| crystal | theory | remark | result |
|---|---|---|---|
| amorphous Al–Si–O (27.3 at.% Al, 10.6 at.% Si and 62.1 at.% O) | r2SCAN+rVV10 | a learned potential made the glass | density 2.944 g/cm³; Young's modulus 129 GPa; mean coordination of the cations 4.43; mean bond length 1.766 Å; formation energy -3.11 eV/atom |
| amorphous Al78Ca12Ge10 oxide | r2SCAN+rVV10 | a learned potential made the glass | density 3.275 g/cm³; Young's modulus 129 GPa; mean coordination of the cations 4.81; mean bond length 1.911 Å; formation energy -3.07 eV/atom |
| amorphous Sn–Ga–W–O (19.5 at.% Sn, 10.1 at.% Ga, 4 at.% W and 66.3 at.% O) | DFT-r2SCAN | a learned potential made the glass | static dielectric constant 13.8 |
| amorphous La–Zr–O (35.8 at.% La, 3.5 at.% Zr and 60.7 at.% O) | r2SCAN with HSE06's shift | a learned potential made the glass | calculated Tauc gap 5.05 eV; refractive index at 633 nm 2.089 |